Computed values

When zirconium(IV) silicate (ZrSiO4) [F-43m] is calculated with DFT (PBE), the unit-cell parameter a is 8.293 Å, the density is 2.135 g/cm³, the average nearest-neighbor distance is 1.689 Å and the smallest interatomic separation is 1.635 Å. Experiment gives ZrSiO4 (α, I41/amd) a density of 4.7 g/cm³.
We ran r2SCAN meta-GGA on Al2 Nb1 Ni1(100) surface [I-4m2] (9.4 Å film) and found that its E_vac − E_F is 4.21 eV.
When Al1 As5 Ga4 [R3m] is calculated with vdW-DF2, the calculated largest energy gap near the Fermi level is 0.388 eV and the calculated highest occupied to lowest unoccupied eigenvalue gap is 0.388 eV. In experiments on Al0.2Ga0.8As (alloy, F-43m), the band gap is 1.7 eV (film, host layers of quantum well solar cell).
We ran DFT (PBEsol) on Br1 Cl1 Cu1 Li1(11-20) surface [P3m1] (7.8 Å film) and found that its electron affinity χ is 2.92 eV.
When a neutral V(Mg) center in Mg1 Ni1 O2 [R-3m] (28-atom cell, from the pure elements) is calculated with DFT (PBE), the energy of formation is 4.69 eV.
We ran r2SCAN meta-GGA on Al1 As2 Ga2 P1(010) surface [Cm] (4.0 Å film) and found that its average nearest-neighbor distance is 2.330 Å, its film thickness t from the outermost nuclear positions is 2.545 Å and its smallest interatomic separation is 2.280 Å.
When Al3 Co1 [Pm-3m] is calculated with optB88-vdW, the speed of sound (longitudinal, polycrystalline) is 6.901 km/s, the S-wave velocity of the polycrystalline material is 3.723 km/s and the Debye characteristic temperature from elastic data is 518.3 K.
When Mg1 Ni2 P1(100) surface [Pnma] (16.0 Å film) is calculated with r2SCAN meta-GGA, the E_vac − E_F is 3.43 eV.
When a N(O) center (site 2 of 6) in O10 Ta3 V1 [Amm2] (5% N) is calculated with DFT (PBE), the calculated highest occupied to lowest unoccupied eigenvalue gap is 0.763 eV.
When a neutral V(Si) center (4-fold site) in Co1 Ni1 Si4 [R-3m] (24-atom cell) is calculated with DFT (PBEsol), the density of electronic states g(E) within roughly 0.4 eV on either side of the Fermi level is 0.317 states/eV per atom.
When a neutral P vacancy (site 3 of 3) in In5P3Sb2 [Cm] (30-atom cell) is calculated with r2SCAN meta-GGA, the average nearest-neighbor outward relaxation at the defect site is -0.181 Å and the maximum displacement of a host atom from its unrelaxed position is 0.517 Å.
We ran DFT-LDA on W3MoS4Te2Se2 [Pm] and found that its average electron effective mass is 0.53 m₀.
We ran HSE06@PBE on a (001) slab of elemental silicon (Si) [C2/m] (4.7 Å film, hydrogen-capped) and found that its calculated E_g is 2.61 eV. Experimentally, bulk Si (diamond structure, Fd-3m) has a band gap of 1.1 eV (0 K).
When Nb substituting for Zr in rock-salt ZrN [Fm-3m] (12.5% Nb) is calculated with DFT (PBE), the density of electronic states g(E) within roughly 0.4 eV on either side of the Fermi level is 0.345 states/eV per atom.
When a neutral Ga vacancy (4-fold site) in Ga2CS [P3m1] (under +2% of biaxial strain in the (0001) plane (on the ordered crystal's own axes), 36-atom cell) is calculated with DFT (PBE), the maximum displacement of a host atom from its unrelaxed position is 0.289 Å.
We ran rev-vdW-DF2 on a sheet of FeCl2 [R-3m] (2 layers) and found that its E_vac − E_F is 5.69 eV.
When Pb3 S2 Se1(11-20) surface [P-3m1] (4.2 Å film) is calculated with WC (remark: doubtful: it includes the strain energy of another functional's geometry), the surface formation energy is 0.26 J/m^2.
We ran optB88-vdW on a Sb(Te) center in Se4 Te2 Ti3 [P-3m1] (1 in 8) (remark: doubtful: it includes the strain energy of another functional's geometry) and found that its substitution energy E_sub is 1.09 eV.
We ran r2SCAN meta-GGA on a neutral V(Cl) center in muriate of potash (KCl) [Immm] (under -1% of biaxial strain in the (110) plane, 32-atom cell, Cl-rich) and found that its energy of formation is 4.90 eV.
When a (110) slab of platinum (Pt) (4.2 Å film) is calculated with DFT (PBE), the density of electronic states g(E) within roughly 0.2 eV on either side of the Fermi level is 2.530 states/eV per atom.
We ran PBE0@PBE on Al1 As1 In2 P2(11-20) surface [P3m1] (6.2 Å film) and found that its IP is 6.06 eV.
When an As(S) center in Pd1 S1 Se1 [P21/c] (1 in 8) is calculated with r2SCAN meta-GGA (remark: doubtful: it includes the strain energy of another functional's geometry), the substitution energy E_sub is 0.27 eV.
When a Cl(O) center (site 3 of 3) in lithium orthoarsenate (Li3AsO4) [Pmn21] (1 in 16) is calculated with r2SCAN meta-GGA, the net spin magnetization integrated over the cell is 1 μB and the largest local magnetic moment (spin contribution) is 0.146 μB.
When a sheet of ZrS2 [P63mc] (3 layers) is calculated with HSE06@PBE (remark: doubtful), the electron affinity χ is 4.88 eV.